DFT results

Sc$_{2}$CF$_{2}$ (C2/m)
functional: DFT (r2SCAN)
V/N: 15.3 Å3/atom

tungsten phosphide (WP) (P$\bar{6}$m2)
functional: r2SCAN, harmonic
minimum optical phonon frequency at q = 0 (r2SCAN, imaginary given as negative): 397 1/cm
frequency of the top phonon branch at Γ at the r2SCAN level, ignoring LO-TO splitting: 405 1/cm
lowest wavenumber of the cell-doubling phonons calculated with r2SCAN (negative if imaginary): 99 1/cm
largest imaginary phonon frequency (r2SCAN, given as negative, 0 if none): 0 1/cm
highest lattice vibrational frequency from the r2SCAN meta-GGA: 460 1/cm
average phonon frequency ⟨ω⟩ calculated with r2SCAN: 269 1/cm

Ba$_{4}$YBi$_{2}$SbO$_{12}$ (P4/mmm)
functional: the Bethe-Salpeter equation (on r2SCAN's bands, from G0W0's gap)
theoretical energy of the lowest optically active exciton (with E$_{g}$ from G0W0): 2.14 eV

Hf$_{3}$RhO (Cmcm)
functional: DFT (PBEsol)
B$_{0}$: 185 GPa

PtIn (Pm$\bar{3}$m)
functional: r2SCAN+rVV10
V/N: 17.4 Å3/atom

Hg4Sb2ONF12 (F-43m)
functional: G0W0@r2SCAN
reduction in band dispersion at E$_{F}$ by G₀W₀ corrections to r²SCAN: -9 %
G0W0 occupied bandwidth (r2SCAN starting point): 1.99 eV
quasiparticle renormalization factor Z at E$_{F}$ from G₀W₀ on top of r²SCAN: 0.62

Ba3CeSe7 (Imm2)
functional: AMSET without the carriers' screening of phonons (r2SCAN's bands fitted to HSE06's, with spin-orbit coupling)
polar optical phonon (POP) fraction of intrinsic electron scattering at 600 K: 95 %
n-type power factor anisotropy at 600 K (AMSET, best-axis peak over worst-axis value at the same doping): 3.6
AMSET-calculated best-axis power factor (PF) at 600 K, maximized over electron concentration: 0.7 μW/(cm K²)
electron conductivity σ$_{n}$ at 600 K (10¹⁹ electrons/cm³, AMSET): 0.00 S/cm
electron drift mobility μ computed using AMSET at a carrier density of 10¹⁹ cm⁻³ and 600 K: 0.0 cm2/V·s

WMo$_{2}$O$_{6}$ (P4$_{2}$/mnm)
functional: r2SCAN+U with independent particles and r2SCAN+U's gap
variation of the optical absorption onset with polarisation: 0.00 eV
IPA optical dielectric constant: 6.88
abs. coeff. (589 nm): 9.06 per μm
theoretical maximum solar cell efficiency for a film 30 nm thick: 10.7 %

thallium bismuth telluride (TlBiTe$_{2}$) (Fd$\bar{3}$m), (100) slab
functional: r2SCAN+rVV10
ionisation energy: 4.82 eV

Sc$_{4}$AlO$_{3}$(10$\bar{1}$0) surface (P6$_{3}$/mmc)
functional: DFT (r2SCAN)
electron work function: 3.20 eV

LiHf$_{3}$S$_{6}$ (P$\bar{3}$m1)
functional: r2SCAN+rVV10
net magnetization: 0.00 μ_B/atom

CdSb$_{2}$O$_{4}$ (P2$_{1}$/m)
functional: r2SCAN+rVV10
formation energy from the elements: -1.42 eV per atom

LiSrB$_{2}$(103) surface (I4/mmm)
functional: r2SCAN+rVV10
electron work function: 2.65 eV

NaIrO$_{2}$(10$\bar{1}$4) surface (R$\bar{3}$m)
functional: DFT (r2SCAN)
surface energy γ: 1.21 J/m2

BaNb$_{2}$Te$_{4}$ (Pbcm)
functional: hybrid DFT (HSE06)
formation energy from the elements: -0.94 eV per atom

Hf$_{3}$Zr$_{3}$Cu$_{2}$Au (I4mm)
functional: DFT (r2SCAN)
mass density: 10.72 g/cm3
energy relative to competing phases: 8 meV per atom
energy of cohesion: 5.51 eV per atom
DOS at the Fermi level: 0.52 per eV per atom